Calculated properties

Hf$_4$O$_{16}$Si$_2$TiW in P$\bar{4}$m2 was studied in DFT (LDA), where its average volume per atom equals 11.3 Å³/atom.